First-principles data

## fluorinated m-HfO2(-111) slab with 18.3 F atoms per nm² of surface, F atom (bonded to C; one of 2 alike) of intact adsorbed CHF3, adsorbate coverage of 0.76 per nm²
r²SCAN on r²SCAN+rVV10 geometries results
remark: the surface is metastable, as it has a lower form
Bader effective charge of fluorine in the ground state: -0.66 e
atoms-in-molecules (AIM) charge on F with the core vacancy present and its charge counted: 0.09 e
ΔN_Bader of the adsorbate (core-hole state minus ground state, overestimates charge transfer): 0.05

## diamond cubic Si, indium at a substitutional site paired with zinc at a substitutional site (InSi–ZnSi), spin state with total moment 1 μB for defect charge 0 and 0 μB for defect charge -1
HSE06 results
remark: such values missed their lab check
Franck–Condon shift dFC in charge state 0, from the geometry of charge state -1: 0.03 eV
S (q = 0, from the q = -1 geometry): 1.6
effective harmonic phonon energy of the q = 0 potential energy curve in the 0/-1 configuration coordinate diagram: 21 meV
Franck–Condon shift dFC in charge state -1, from the geometry of charge state 0: 0.05 eV
S (q = -1, from the q = 0 geometry): 2.1
effective harmonic phonon energy of the q = -1 potential energy curve in the 0/-1 configuration coordinate diagram: 26 meV